Relaxed structures from a DFT study of an O vacancy near the interface of HfO2/SiO2 on Si(110)

They can include metastable forms and reference structures, such as a clean host or a free molecule. Learned potentials proposed many of the starting structures, and made any amorphous part.

A periodic cell (H4Hf34O129Si122, charge -1, net moment 1 μB), relaxed in r2SCAN:
289
Lattice="10.8885 0 0 0 11.549 0 -0.6497 0.8591 35.8661" pbc="T T T"
Si 2.419 5.879 0.175
Si 6.775 3.993 0.328
Si 8.032 6.035 0.258
Si 1.201 7.937 0.32
Si 6.726 8.012 0.26
Si 2.556 9.896 0.257
Si 7.93 10.067 0.348
Si 6.523 0.406 0.531
Si 8.12 2.085 0.515
Si 2.604 2.166 0.473
Si 1.122 3.971 0.541
Si 1.246 0.263 0.558
Si 3.946 5.995 2.08
Si 5.322 7.941 2.181
Si 3.907 9.836 2.222
Si 5.376 4.102 2.257
Si 9.347 6.01 2.259
Si 10.739 7.942 2.277
Si 9.346 9.882 2.275
Si 5.201 0.241 2.402
Si 10.776 0.203 2.443
Si 9.448 2.132 2.419
Si 3.953 2.217 2.375
Si 10.707 4.087 2.446
Si 2.603 6.01 4.107
Si 6.652 0.21 4.248
Si 6.673 4.099 4.218
Si 8.019 6.02 4.198
Si 1.204 7.916 4.204
Si 6.63 7.917 4.161
Si 2.577 9.821 4.191
Si 8.005 9.831 4.211
Si 1.259 0.215 4.297
Si 7.993 2.143 4.257
Si 2.554 2.184 4.259
Si 1.218 4.116 4.309
Si 5.278 0.208 6.149
Si 10.725 0.204 6.148
Si 5.287 4.073 6.12
Si 3.917 5.992 6.091
Si 9.364 6.002 6.132
Si 5.282 7.901 6.088
Si 10.744 7.904 6.141
Si 3.936 9.824 6.125
Si 9.366 9.826 6.144
Si 9.372 2.143 6.177
Si 3.936 2.15 6.154
Si 10.724 4.077 6.215
Si 1.223 0.191 8.023
Si 7.982 5.98 8.03
Si 6.609 7.892 8.022
Si 6.626 0.2 8.07
Si 2.565 2.126 8.064
Si 7.994 2.122 8.097
Si 1.202 4.046 8.141
Si 6.635 4.05 8.051
Si 2.573 5.955 8.059
Si 1.223 7.896 8.061
Si 2.577 9.815 8.06
Si 7.97 9.804 8.054
Si 9.396 5.975 9.904
Si 5.237 7.867 9.938
Si 10.68 11.706 9.854
Si 3.878 2.124 10.017
Si 9.388 2.099 10.009
Si 5.294 4.01 9.989
Si 3.908 5.918 10.023
Si -0.157 7.895 9.963
Si 3.899 9.807 10.03
Si 9.335 9.797 9.972
Si 5.252 11.736 9.979
Si -0.182 4.049 10.065
Si 1.099 11.707 11.741
Si 2.343 2.143 11.841
Si 6.833 3.992 11.796
Si 8.068 5.967 11.798
Si 6.683 7.849 11.773
Si 1.225 7.838 11.871
Si 8.011 9.795 11.934
Si 6.646 11.743 11.864
Si 8.091 2.029 11.973
Si 2.53 5.913 11.968
Si 2.495 9.815 11.961
Si 1.007 4.048 12.124
Si 5.346 4.063 13.513
Si 5.125 0.401 13.617
Si 3.804 2.305 13.593
Si 5.36 7.976 13.667
Si 4.068 9.888 13.738
Si -0.151 11.691 13.694
Si 4.048 5.977 13.785
Si 9.263 5.97 13.806
Si -0.092 7.758 13.78
Si 9.474 9.664 13.829
Si 9.199 1.875 14.108
Si 10.426 3.962 14.142
O 1.219 11.839 14.672
H 5.821 0.66 14.881
H 8.271 6.185 14.9
O 6.332 8.312 14.958
O 3.259 2.745 15.132
O 5.611 3.922 15.191
O 0.818 7.795 15.194
O 3.479 5.446 15.284
O 8.742 9.315 15.283
O 8.212 1.453 15.396
O 3.821 9.663 15.374
O 0.247 4.202 15.657
Si 4.084 4.002 15.822
Si 7.26 9.206 15.921
O 6.828 10.758 16.137
Si 1.24 11.527 16.242
O 0.406 10.15 16.411
Si 7.581 0.576 16.629
Si 0.894 8.616 16.572
Si 3.421 9.887 16.897
O 2.685 11.335 16.936
O 0.51 1.154 17.019
Si -0.128 4.489 17.186
O 2.383 8.668 17.219
O 7.183 8.449 17.341
O 4.031 3.907 17.421
O 9.406 5.377 17.355
O 6.506 1.4 17.53
O 8.78 11.647 17.63
O -0.089 8.013 17.682
O 1.062 5.254 17.989
O 10.429 3.171 18.062
O 4.509 9.897 18.105
Si 0.487 1.925 18.411
Si 8.642 5.739 18.707
O 7.05 5.858 18.652
O 1.95 2.31 19.025
Si 6.306 1.795 19.131
O 8.974 7.31 19.187
Hf 6.847 7.924 19.165
Si 10.468 8.003 19.239
Hf 3.673 3.73 19.326
O 7.225 3.123 19.372
Hf 9.086 11.167 19.483
Si 1.257 5.548 19.589
O -0.097 1.008 19.654
O 4.761 7.887 19.67
Si 4.205 9.463 19.655
O 2.848 5.573 19.828
O 7.698 9.617 19.861
O 7.221 0.605 19.977
O 0.594 6.988 19.985
O 10.357 9.443 19.974
O 9 4.951 20.083
O 2.713 9.802 20.137
O 0.606 4.372 20.487
O 5.026 4.775 20.491
Hf 6.997 4.526 20.715
O 5.196 10.1 20.764
O 6.699 6.713 21.018
Hf 1.646 1.433 21.074
O 3.126 2.87 21.088
Hf 4.499 6.63 21.419
O 9.033 11.299 21.542
Hf 6.896 10.759 21.567
Hf 10.104 4.649 21.915
O 3.196 12.012 21.865
O 3.095 7.958 22.022
O 0.738 11.197 21.986
Hf 4.599 2.099 22.145
O 6.375 3.057 22.082
O 9.559 7.433 22.085
Hf 9.986 9.43 22.209
Hf 2.501 9.986 22.153
O 8.085 5.008 22.541
O 7.801 9.2 22.572
O 9.458 2.86 22.671
O 5.673 11.966 22.661
O 1.045 2.169 22.81
O 3.392 5.569 22.796
Hf 7.743 7.122 22.794
O 0.945 8.778 22.942
O 0.514 5.539 23.002
O 5.609 7.389 23.114
Hf 10.146 0.873 23.213
Hf 1.776 6.976 23.445
Hf 7.6 2.911 23.744
O 3.721 2.933 23.766
O 3.795 9.997 23.792
O 8.256 0.989 23.923
O 9.798 10.484 23.885
O 5.956 4.701 24.462
Hf 3.996 4.892 24.57
Hf 4.899 8.473 24.636
O 6.316 10.09 24.648
Hf 4.993 11.628 24.609
O 6.018 1.885 24.755
Hf 1.906 2.302 24.767
O 8.331 6.756 24.753
O 3.334 7.11 24.828
O 0.195 1.145 25.003
O 3.152 0.776 25.268
O 2.068 4.29 25.304
O 0.688 6.813 25.358
Hf 8.307 10.533 25.408
O 7.946 3.524 25.643
Hf 7.152 5.459 26.009
O 5.858 7.085 26.02
O 9.766 9.234 26.02
Hf 9.804 7.349 26.113
O 8.885 12.02 26.496
O 4.534 9.258 26.625
Hf 6.415 2.363 26.716
O 3.872 5.447 26.68
O 5.321 11.83 26.655
Hf 1.729 5.696 26.836
O 1.596 2.044 26.896
O 7.397 9.798 27.066
Hf -0.096 12.067 27.05
O 4.38 2.584 27.173
O 8.584 6.15 27.326
Hf 3.265 0.798 27.423
O 6.209 4.302 27.388
O 1.744 10.843 27.386
Hf 4.467 7.36 27.495
O 0.133 4.652 27.573
O 2.458 7.575 27.618
Hf 5.776 10.207 27.945
O -0.091 7.386 27.968
Hf 1.114 9.05 28.267
Hf 4.39 4.192 28.428
O -0.429 1.747 28.492
O 6.802 1.751 28.522
O 2.448 4.559 28.494
O -0.514 10.446 28.47
Hf 1.029 3.042 28.722
Hf 9.766 5.678 28.981
O 5.399 8.506 28.963
O 4.315 11.448 29.016
O 4.893 6.066 29.054
O 2.636 1.83 29.264
O 7.994 11.335 29.56
O 8.245 4.643 29.737
Si 9.443 10.64 29.794
Si 7.299 1.205 29.944
O 0.186 4.358 30.133
O 1.711 8.979 30.082
O 4.676 3.305 30.313
O 9.055 9.18 30.262
Hf 4.107 1.149 30.601
O 8.35 2.207 30.624
O 9.749 6.785 30.619
Hf 5.351 7.208 30.671
O 6.038 0.932 30.908
O -0.559 11.462 30.858
Si 8.169 3.755 31.08
O 7.215 7.482 31.116
Si 8.766 7.914 31.203
O 3.978 8.408 31.358
Si 2.382 8.481 31.493
O 0.406 2.303 31.581
Si 0.05 3.894 31.703
Si 5.18 4.041 31.725
O 4.805 5.587 31.73
O 6.781 3.904 31.881
O 1.8 7.02 31.877
Si -0.256 0.891 32.096
O 9.39 4.093 32.113
O 3.283 11.752 32.099
O 1.108 4.646 32.659
O 9.051 8.4 32.717
O 1.987 9.491 32.677
O 4.42 3.078 32.806
O 9.271 1.143 32.92
O 0.841 11.768 33.05
Si 2.264 11.019 33.128
Si 1.289 6.194 33.167
O -0.186 6.634 33.621
Si 9.605 7.721 34.061
Si 4.365 3.065 34.447
O 2.275 6.428 34.448
Si 8.988 1.189 34.507
O 2.738 10.976 34.681
O 8.422 6.946 34.839
O 8.169 2.53 34.915
O 2.821 3.09 34.917
O 5.138 4.422 34.913
H 5.173 8.856 34.933
O 8.219 11.364 34.909
O 5.051 1.7 34.998
O -0.588 8.861 34.97
O -0.459 1.304 35.188
H -0.469 4.66 35.263

A periodic cell (H4Hf34O129Si122, charge +1, net moment 1 μB), relaxed in r2SCAN:
289
Lattice="10.8885 0 0 0 11.549 0 -0.6497 0.8591 35.8661" pbc="T T T"
Si 2.4 5.833 0.159
Si 8.01 5.994 0.212
Si 6.699 7.964 0.239
Si 2.535 9.859 0.247
Si 6.757 3.941 0.294
Si 1.192 7.894 0.312
Si 7.911 10.013 0.329
Si 1.216 0.212 0.547
Si 6.506 0.349 0.517
Si 8.099 2.035 0.501
Si 2.576 2.113 0.46
Si 1.104 3.923 0.519
Si 3.93 5.946 2.06
Si 5.361 4.054 2.234
Si 9.331 5.962 2.22
Si 5.304 7.893 2.166
Si 3.893 9.788 2.205
Si 10.724 7.895 2.265
Si 9.328 9.829 2.257
Si 5.186 0.19 2.391
Si 10.746 0.158 2.428
Si 9.426 2.089 2.402
Si 3.938 2.166 2.352
Si 10.69 4.042 2.423
Si 2.595 5.97 4.093
Si 6.619 7.874 4.143
Si 6.643 0.169 4.233
Si 2.546 2.144 4.242
Si 7.981 2.106 4.241
Si 6.66 4.059 4.197
Si 8.012 5.979 4.17
Si 1.192 7.874 4.19
Si 2.567 9.779 4.174
Si 7.993 9.789 4.198
Si 1.248 0.172 4.272
Si 1.209 4.075 4.281
Si 5.282 0.183 6.139
Si 10.728 0.178 6.134
Si 3.938 2.122 6.134
Si 9.374 2.116 6.15
Si 5.289 4.049 6.11
Si 3.917 5.964 6.076
Si 9.365 5.972 6.104
Si 5.285 7.875 6.083
Si 10.745 7.878 6.132
Si 3.938 9.796 6.104
Si 9.365 9.795 6.127
Si 10.729 4.054 6.196
Si 6.646 4.038 8.038
Si 8 5.968 8.014
Si 1.231 7.888 8.048
Si 6.622 7.874 8.015
Si 2.589 9.805 8.042
Si 1.234 11.727 8.005
Si 2.579 2.118 8.052
Si 8.008 2.116 8.073
Si 1.216 4.037 8.119
Si 2.584 5.952 8.05
Si 7.984 9.795 8.051
Si 6.64 11.738 8.058
Si -0.178 11.711 9.849
Si 9.424 5.98 9.882
Si 5.266 7.872 9.944
Si 3.904 2.128 9.999
Si 9.415 2.105 9.975
Si 5.319 4.019 9.987
Si 3.929 5.924 10.013
Si -0.132 7.903 9.96
Si 3.926 9.807 10.002
Si 9.359 9.804 9.966
Si 5.271 11.74 9.973
Si -0.15 4.056 10.054
Si 1.163 11.703 11.718
Si 2.39 2.15 11.832
Si 6.86 4.014 11.796
Si 8.098 5.991 11.774
Si 6.716 7.87 11.783
Si 8.097 2.037 11.918
Si 1.254 7.852 11.87
Si 2.548 9.813 11.939
Si 8.031 9.826 11.93
Si 6.644 11.751 11.871
Si 2.57 5.934 11.976
Si 1.06 4.062 12.107
Si 5.38 4.065 13.528
Si 3.84 2.304 13.597
Si 5.14 0.383 13.658
Si 5.42 7.987 13.701
Si -0.073 11.697 13.665
Si 4.092 5.988 13.796
Si 9.294 6.007 13.773
Si -0.078 7.81 13.772
Si 9.487 9.701 13.824
Si 4.078 9.86 13.751
Si 9.294 1.89 13.971
Si 10.439 3.993 14.089
O 1.258 11.892 14.677
H 5.858 0.623 14.916
H 8.298 6.2 14.867
O 6.364 8.362 15.007
O 3.266 2.763 15.115
O 5.623 3.926 15.207
O 0.784 7.923 15.207
O 8.362 1.419 15.274
O 3.498 5.462 15.283
O 8.787 9.329 15.296
O 3.737 9.536 15.357
O 0.135 4.184 15.652
Si 4.087 4.012 15.825
Si 7.316 9.224 15.976
O 6.938 10.798 16.201
Si 1.324 11.628 16.255
Si 7.806 0.588 16.546
O 0.413 10.3 16.479
Si 0.806 8.728 16.595
Si 3.388 9.838 16.882
O 2.783 11.343 16.884
O 0.762 1.326 17.059
Si -0.263 4.5 17.168
O 9.23 5.337 17.334
O 2.276 8.716 17.295
O 6.834 1.588 17.393
O 4.014 3.891 17.416
O 7.21 8.489 17.41
O -0.253 8.134 17.645
O 8.99 11.688 17.568
O 0.9 5.356 17.896
O 10.412 3.183 18.097
O 4.488 9.825 18.075
Si 0.615 2.058 18.467
Si 8.501 5.764 18.692
O 6.913 5.964 18.71
Si 6.355 1.601 18.935
O 2.007 2.543 19.163
Si 10.453 8.021 19.227
O 8.968 7.272 19.267
Hf 6.835 8.125 19.277
O 6.053 3.159 19.37
Hf 3.831 3.81 19.352
Hf 9.337 11.213 19.421
Si 1.209 5.57 19.481
O 0.108 1.035 19.666
O 2.784 5.472 19.691
O 4.62 7.871 19.727
Si 4.272 9.49 19.66
O 7.981 9.735 19.774
O 7.456 0.817 19.9
O 0.667 7.058 19.896
O 8.773 4.776 19.972
O 10.5 9.452 20.003
O 0.457 4.51 20.433
O 5.647 9.915 20.432
O 2.991 10.149 20.36
Hf 6.839 4.631 20.716
O 4.904 4.993 20.728
O 3.63 2.51 20.93
O 6.708 6.836 21.046
Hf 1.839 1.401 21.145
Hf 7.098 10.848 21.495
O 9.156 11.374 21.486
Hf 4.508 6.804 21.561
Hf 10.056 4.819 21.894
O 6.416 3.043 22.022
O 0.797 11.225 21.996
O 9.587 7.413 22.086
O 3.04 8.072 22.086
Hf 10.05 9.46 22.211
Hf 2.505 10.051 22.36
O 3.209 12.073 22.403
Hf 4.718 2.068 22.508
O 7.986 5.077 22.502
O 7.866 9.256 22.506
O 5.745 11.817 22.608
O 1.092 2.242 22.721
O 9.52 3.031 22.712
Hf 7.755 7.183 22.819
O 3.336 5.692 22.871
O 0.51 5.577 23.018
O 0.917 8.832 23.074
Hf 10.163 0.967 23.171
O 5.645 7.465 23.189
Hf 1.752 7.007 23.523
Hf 7.649 3.018 23.679
O 8.246 1.12 23.773
O 3.617 3.1 23.82
O 9.772 10.569 23.847
O 3.798 9.951 23.967
O 5.911 4.761 24.465
O 5.868 1.917 24.568
Hf 5.016 11.538 24.636
Hf 3.953 4.987 24.65
O 6.37 10.03 24.684
Hf 1.922 2.343 24.81
O 8.316 6.776 24.765
Hf 4.944 8.451 24.785
O 3.336 7.156 24.907
O 0.206 1.193 24.957
O 3.203 0.815 25.308
O 2.034 4.325 25.397
O 0.688 6.793 25.398
Hf 8.342 10.441 25.437
O 7.879 3.498 25.625
Hf 7.128 5.449 26.037
O 9.851 9.21 25.982
O 5.847 7.071 26.121
Hf 9.807 7.321 26.133
O 8.886 11.996 26.415
Hf 6.347 2.344 26.645
O 5.452 11.834 26.629
O 4.584 9.289 26.729
O 3.84 5.487 26.762
O 1.581 2.022 26.909
Hf 1.695 5.707 26.939
Hf -0.095 12.058 27.019
O 7.454 9.69 27.088
O 4.348 2.568 27.181
O 8.576 6.121 27.332
Hf 3.256 0.775 27.438
O 6.161 4.293 27.361
O 1.717 10.837 27.393
O 0.106 4.62 27.616
Hf 4.462 7.386 27.608
O 2.461 7.604 27.698
O -0.073 7.337 27.969
Hf 5.886 10.205 28.033
Hf 1.08 9.049 28.292
Hf 4.378 4.185 28.445
O 10.313 10.418 28.436
O -0.46 1.713 28.466
O 6.813 1.851 28.465
O 2.426 4.515 28.542
Hf 0.994 3.008 28.758
Hf 9.732 5.65 29.011
O 5.472 8.509 29.039
O 4.343 11.449 28.992
O 4.889 6.052 29.119
O 2.605 1.775 29.274
O 7.896 11.339 29.427
Si 9.342 10.621 29.73
O 8.2 4.648 29.778
Si 7.271 1.241 29.875
O 1.641 8.985 30.116
O 0.144 4.337 30.153
O 8.884 9.184 30.218
O 4.642 3.289 30.318
Hf 4.083 1.129 30.607
O 8.345 2.19 30.592
O 9.733 6.824 30.592
O 6.025 0.947 30.85
Hf 5.343 7.168 30.751
O 10.204 11.444 30.808
Si 8.14 3.724 31.099
O 7.201 7.426 31.226
Si 8.733 7.922 31.206
O 3.931 8.371 31.337
O 0.365 2.259 31.54
Si 2.338 8.441 31.5
Si 0.017 3.85 31.716
Si 5.153 3.995 31.743
O 4.786 5.542 31.788
O 6.75 3.837 31.899
O 1.766 6.969 31.861
Si -0.314 0.846 32.05
O 9.36 4.051 32.135
O 3.261 11.692 32.081
O 1.08 4.594 32.669
O 9.102 8.437 32.691
O 1.974 9.426 32.714
O 4.386 3 32.793
O 9.235 1.113 32.901
O 0.794 11.695 32.966
Si 2.227 10.974 33.108
Si 1.262 6.15 33.158
O -0.211 6.6 33.613
Si 9.595 7.71 34.036
Si 4.336 2.994 34.436
O 2.254 6.385 34.435
Si 8.972 1.136 34.491
O 2.687 10.976 34.666
O 8.38 6.945 34.781
O 8.162 2.477 34.915
O 2.793 3.022 34.906
O 5.11 4.355 34.894
H 5.139 8.814 34.918
O 8.201 11.311 34.894
O 5.028 1.635 34.99
O -0.603 8.826 34.975
O -0.464 1.232 35.155
H -0.49 4.614 35.243

A periodic cell (H4Hf34O129Si122), relaxed in r2SCAN:
289
Lattice="10.8885 0 0 0 11.549 0 -0.6497 0.8591 35.8661" pbc="T T T"
Si 2.39 5.838 0.157
Si 8.005 5.999 0.219
Si 6.691 7.969 0.244
Si 2.528 9.863 0.238
Si 6.747 3.951 0.306
Si 1.18 7.899 0.308
Si 7.898 10.022 0.334
Si 1.21 0.217 0.548
Si 6.491 0.36 0.519
Si 8.087 2.042 0.509
Si 2.571 2.12 0.458
Si 1.094 3.927 0.521
Si 3.917 5.951 2.063
Si 5.349 4.06 2.243
Si 9.322 5.967 2.227
Si 5.292 7.898 2.169
Si 3.878 9.792 2.204
Si 10.716 7.9 2.266
Si 9.317 9.834 2.261
Si 5.173 0.195 2.393
Si 10.741 0.161 2.433
Si 9.417 2.092 2.408
Si 3.926 2.171 2.356
Si 10.681 4.045 2.426
Si 2.582 5.974 4.098
Si 6.606 7.878 4.147
Si 6.631 0.172 4.236
Si 2.534 2.147 4.247
Si 7.971 2.108 4.247
Si 6.649 4.062 4.203
Si 8.001 5.983 4.176
Si 1.179 7.878 4.194
Si 2.556 9.782 4.178
Si 7.982 9.793 4.202
Si 1.236 0.175 4.28
Si 1.196 4.078 4.287
Si 5.27 0.185 6.143
Si 10.715 0.18 6.142
Si 3.925 2.124 6.138
Si 5.277 4.051 6.116
Si 3.904 5.966 6.08
Si 9.351 5.975 6.112
Si 5.272 7.877 6.087
Si 10.732 7.88 6.137
Si 3.925 9.799 6.108
Si 9.351 9.798 6.134
Si 9.36 2.117 6.161
Si 10.715 4.056 6.202
Si 6.631 4.039 8.044
Si 7.984 5.97 8.021
Si 6.605 7.876 8.022
Si 2.576 9.807 8.048
Si 1.22 11.728 8.014
Si 2.567 2.118 8.057
Si 7.994 2.117 8.087
Si 1.203 4.036 8.125
Si 2.571 5.952 8.055
Si 1.218 7.89 8.053
Si 7.969 9.796 8.058
Si 6.624 11.74 8.066
Si 9.411 5.978 9.886
Si 10.694 11.712 9.857
Si 3.886 2.125 10.008
Si 9.397 2.105 9.994
Si 5.303 4.016 9.991
Si 3.914 5.922 10.018
Si -0.147 7.904 9.964
Si 5.249 7.874 9.952
Si 3.907 9.81 10.011
Si 9.343 9.805 9.973
Si 5.259 11.739 9.984
Si -0.164 4.055 10.06
Si 1.126 11.708 11.739
Si 2.366 2.149 11.836
Si 6.848 4.009 11.796
Si 8.087 5.984 11.777
Si 6.71 7.866 11.783
Si 8.089 2.035 11.95
Si 1.237 7.85 11.873
Si 2.521 9.818 11.945
Si 8.024 9.822 11.941
Si 6.635 11.75 11.882
Si 2.55 5.932 11.976
Si 1.035 4.059 12.116
Si 5.361 4.071 13.517
Si 3.821 2.311 13.594
Si 5.12 0.39 13.658
Si 5.415 7.987 13.698
Si 4.074 9.861 13.738
Si -0.115 11.704 13.695
Si 4.078 5.995 13.79
Si 9.276 5.998 13.782
Si -0.086 7.793 13.782
Si 9.481 9.689 13.841
Si 9.239 1.889 14.046
Si 10.42 3.985 14.113
O 1.24 11.884 14.672
H 5.823 0.626 14.922
H 8.274 6.201 14.867
O 6.357 8.351 15
O 3.251 2.776 15.104
O 5.608 3.933 15.187
O 0.785 7.867 15.207
O 8.277 1.461 15.332
O 3.488 5.468 15.27
O 8.779 9.297 15.295
O 3.745 9.522 15.334
O 0.164 4.198 15.645
Si 4.078 4.02 15.829
Si 7.306 9.219 15.979
O 6.92 10.789 16.159
Si 1.317 11.584 16.248
O 0.425 10.241 16.438
Si 7.716 0.6 16.61
Si 0.834 8.679 16.597
Si 3.41 9.82 16.868
O 2.784 11.315 16.859
O 0.725 1.258 17.06
Si -0.212 4.5 17.177
O 9.284 5.339 17.341
O 2.314 8.681 17.267
O 4.016 3.907 17.408
O 7.217 8.486 17.406
O 6.705 1.491 17.492
O 8.952 11.68 17.562
O -0.19 8.093 17.675
O 0.956 5.34 17.902
O 4.518 9.797 18.044
O 10.472 3.173 18.08
Si 0.649 2.025 18.458
Si 8.56 5.776 18.702
O 6.974 5.972 18.708
Si 6.138 1.547 19.061
O 2.073 2.446 19.122
O 6.198 3.238 19.343
O 9.011 7.285 19.27
Si 10.51 8.005 19.263
Hf 6.871 8.112 19.287
Hf 3.959 3.726 19.36
Hf 9.291 11.262 19.43
Si 1.283 5.513 19.494
Si 4.29 9.444 19.627
O 0.092 1.056 19.678
O 2.857 5.406 19.672
O 4.647 7.826 19.687
O 8.007 9.722 19.786
O 7.466 0.791 19.922
O 0.699 6.995 19.922
O 8.855 4.806 19.989
O -0.354 9.445 20.019
O 2.978 10.053 20.3
O 0.538 4.428 20.438
O 5.652 9.857 20.43
Hf 6.887 4.611 20.699
O 4.962 4.989 20.731
O 6.743 6.843 21.042
Hf 1.814 1.484 21.141
O 3.431 2.785 21.115
Hf 4.532 6.788 21.535
Hf 7.078 10.86 21.468
O 9.157 11.367 21.518
Hf 10.088 4.742 21.873
O 6.427 3.039 22.029
O 0.806 11.249 22.013
O 9.604 7.447 22.078
O 3.062 8.054 22.078
Hf 10.045 9.467 22.194
O 3.24 12.074 22.223
Hf 2.511 10.051 22.288
Hf 4.705 2.073 22.435
O 8.048 5.065 22.514
O 7.863 9.266 22.514
O 5.749 11.819 22.624
O 9.511 2.957 22.669
O 1.089 2.238 22.801
Hf 7.785 7.187 22.801
O 3.344 5.678 22.855
O 0.501 5.577 22.998
O 0.936 8.833 23.033
Hf 10.182 0.934 23.19
O 5.657 7.452 23.178
Hf 1.754 7.008 23.488
Hf 7.656 2.979 23.678
O 8.27 1.083 23.85
O 3.656 3.061 23.851
O 3.813 9.977 23.904
O 9.801 10.544 23.871
O 5.918 4.769 24.455
O 5.898 1.92 24.576
Hf 3.958 4.971 24.619
Hf 5.037 11.549 24.62
Hf 4.929 8.458 24.735
O 6.369 10.036 24.694
Hf 1.925 2.342 24.805
O 8.324 6.801 24.767
O 3.327 7.162 24.893
O 0.21 1.174 24.994
O 3.205 0.795 25.292
O 2.031 4.328 25.377
O 0.681 6.804 25.385
Hf 8.353 10.471 25.416
O 7.891 3.51 25.615
Hf 7.133 5.464 26.004
O 9.863 9.239 26.018
O 5.849 7.085 26.095
Hf 9.806 7.347 26.126
O 8.885 11.995 26.455
Hf 6.362 2.358 26.636
O 5.453 11.846 26.632
O 3.842 5.487 26.739
O 4.575 9.295 26.702
O 1.599 2.024 26.912
Hf 1.699 5.715 26.905
Hf -0.092 12.053 27.026
O 7.46 9.696 27.076
O 4.355 2.571 27.172
O 6.166 4.307 27.343
O 8.58 6.131 27.325
Hf 3.268 0.775 27.416
O 1.725 10.836 27.394
O 0.112 4.624 27.603
Hf 4.464 7.388 27.57
O 2.462 7.607 27.677
O -0.069 7.338 27.969
Hf 5.882 10.204 27.992
Hf 1.086 9.05 28.278
Hf 4.382 4.193 28.422
O -0.443 1.717 28.477
O 6.817 1.872 28.468
O 2.433 4.533 28.529
O 10.328 10.417 28.462
Hf 1.01 3.017 28.733
Hf 9.74 5.657 28.985
O 5.461 8.513 29.019
O 4.345 11.449 28.987
O 4.89 6.06 29.096
O 2.613 1.785 29.271
O 7.916 11.36 29.43
Si 9.348 10.629 29.741
O 8.207 4.659 29.768
Si 7.277 1.254 29.871
O 0.15 4.334 30.146
O 1.652 8.985 30.108
O 8.87 9.201 30.238
O 4.643 3.296 30.309
Hf 4.086 1.13 30.585
O 8.348 2.202 30.599
O 9.735 6.83 30.581
Hf 5.341 7.182 30.718
O 6.03 0.96 30.847
O 10.21 11.443 30.83
Si 8.141 3.741 31.089
O 7.197 7.421 31.215
Si 8.728 7.919 31.196
O 3.937 8.378 31.347
Si 2.343 8.453 31.493
O 0.363 2.266 31.571
Si 0.015 3.859 31.708
Si 5.152 4.011 31.724
O 4.781 5.557 31.768
O 6.751 3.858 31.892
O 1.765 6.986 31.868
Si -0.316 0.854 32.064
O 9.36 4.07 32.131
O 3.256 11.715 32.081
O 1.078 4.606 32.667
O 9.088 8.422 32.692
O 1.973 9.442 32.705
O 4.389 3.03 32.796
O 9.227 1.117 32.911
O 0.788 11.706 32.994
Si 2.227 10.989 33.102
Si 1.261 6.158 33.156
O -0.208 6.605 33.63
Si 9.586 7.707 34.036
Si 4.332 3.014 34.431
O 2.252 6.386 34.44
Si 8.958 1.145 34.495
O 2.689 10.978 34.666
O 8.378 6.941 34.792
O 8.144 2.485 34.92
O 2.789 3.034 34.908
O 5.099 4.372 34.909
H 5.132 8.817 34.922
O 8.188 11.32 34.902
O 5.021 1.654 34.992
O -0.621 8.831 34.979
O -0.486 1.247 35.174
H -0.503 4.614 35.248
